Sn2NiBaGe (space group I4mm, no. 107) by r2SCAN => interband ε2 (3 eV) 14, interband ε2 (5 eV) 6.8